Calculated properties

formula  space group  case  method  result
Ag5CuBi2  Pmm2  -  DFT (PBE)  density of states within about 0.2 eV of the Fermi level 0.385 states/eV per atom
ScCu2InO4  C2/m  -  DFT (PBEsol)  volume 13.2 Å³/atom
WMoS2Te2  P-6m2  -1% uniaxial strain along [0001]  DFT-LDA  energy relative to the unstrained cell 0.443 meV/atom; uniaxial stress, positive in tension -0.629 GPa
Ni2TiO4  Fd-3m  -  DFT (PBEsol)  density 5.391 g/cm³; mean distance to the nearest neighbour 1.900 Å; lattice constant a 8.267 Å; mean distance from the Ni site to its 6 nearest neighbours 2.035 Å